Simulation summary

WC run on Pb4Se2SnTe3 (I4mm) (remark: doubtful: it includes the strain energy of another functional's geometry) finished: ΔEf = -0.44 eV/atom
WC run on Al2CMo3 (P4132) (remark: doubtful: it includes the strain energy of another functional's geometry) finished: ΔEf = -0.21 eV/atom
HSE06 run on Ge2HgS2 (R-3m) finished: theoretical direct band gap = 1.028 eV
HSE06 run on BaFeO6Te(11-20) surface (P312), t_film = 5.1 Å finished: magnetic moment = 0.44 μB per atom